First-principles data

Task: estimate the DFT-PBEsol result for Sb substituting for S (site 3 of 3) in Cu2HgSiS4 (Pmn21) (1 in 16).
Answer: energy of substitution 2.1 eV

Task: estimate the DFT-HSE06 result for a substitutional Nb impurity at the Au site in beta-Ti3Au (Pm-3n) (1 out of 8) (remark: doubtful: it includes the strain energy of another functional's geometry).
Answer: energy of substitution 2.5 eV

Task: estimate the DFT-r2SCAN result for a substitutional Al impurity at the Nb site in potassium niobium oxide (KNbO3) (Pm) (1 out of 8) (remark: doubtful: it includes the strain energy of another functional's geometry).
Answer: energy of substitution 5.0 eV

Q: What does DFT-HSE06 give for a substitutional As impurity at the Ge site in tantalum niobium germanide (TaNb2Ge2) (P4/mbm) (1 out of 12)?
A: The energy of substitution is 0.2 eV.

Q: What does DFT-HSE06 give for a substitutional W impurity at the Ti site (site 2 of 2) in Ti4SnC2P (P-6m2) (1 out of 16)?
A: The energy of substitution is 1.7 eV.

Q: What does DFT-r2SCAN give for a substitutional Cd impurity at the Al site (14-fold site) in PtNi2Al3 intermetallic (P4/mmm) (1 out of 12) (remark: doubtful)?
A: The energy of substitution is 1.6 eV.

Q: What does MACE-MPA-0 (machine-learned potential) give for a substitutional N impurity at the C site (6-fold site) in chromium carbide (Cr3C2) (Cmcm) (1 out of 12)?
A: The energy of substitution is -1.0 eV.

Q: What does SevenNet-0 (machine-learned potential) give for a substitutional Rh impurity at the Co site in Zr3Co2PtAl3 intermetallic (P-62m) (1 out of 6)?
A: The energy of substitution is -1.0 eV.

Task: estimate the r2SCAN+rVV10 result for a substitutional Pb impurity at the Al site in scandium indium aluminum nitride (ScInAl2N4) (C2/m) (1 out of 8) (remark: doubtful: it includes the strain energy of another functional's geometry).
Answer: energy of substitution 7.2 eV

Q: What does DFT (LDA) give for a substitutional Al impurity at the Ga site (site 2 of 2) in In2GeGa2Te5 (Cm) (1 out of 6) (remark: doubtful: it includes the strain energy of another functional's geometry)?
A: The energy of substitution is -0.3 eV.

Q: What does optPBE-vdW give for a substitutional La impurity at the Sr site in SrYIr4 intermetallic (F-43m) (1 out of 4)?
A: The energy of substitution is -1.2 eV.

Q: What does r2SCAN-L give for a substitutional Te impurity at the As site in InAsS (P2_1/m) (1 out of 8) (remark: doubtful: it includes the strain energy of another functional's geometry)?
A: The energy of substitution is 0.4 eV.